{"compound": "α-quartz SiO₂(0001) with 9.7 geminal SiOH/nm²", "system": "band of the bend of OH bonded to Si (mixed with the antisymmetric Si-O stretch of OH bonded to Si; 6 modes per cell) at the reacting site before the step O-H* + HfCl4 → O-HfCl3* + HCl, 1.4 nm² cell", "method": "GGA-PBEsol", "remark": "not checked against measurements", "out-of-plane IR intensity per cell [km/mol]": 36}